Calculated properties

Calculations on C11H11FN2O (P21) with r2SCAN+rVV10 yield an electrons per atom (filled shells, N 2p) of 3.4, a band centre from the valence band top (filled shells, N 2p) of -4.53 eV, an electrons per atom (filled shells, F 2p) of 5.3 and a band centre from the valence band top (filled shells, F 2p) of -5.81 eV.
Calculations on Ta₆FeSn₂ (P6̄2m) with r²SCAN yield an electrons per atom (filled shells, Sn 5p) of 3.0 and a band centre from the Fermi level (filled shells, Sn 5p) of -3.82 eV.